DFT results

Formula	Space group	Theory	Remark	Mixing energy relative to GeBiTe$_3$ and GeBiSe$_3$ in the P-31m structure [meV per atom]
monoclinic Ge$_2$Bi$_2$TeSe$_5$	Cm, No. 8	r2SCAN+rVV10	doubtful: it includes the strain energy of another functional's geometry	3.398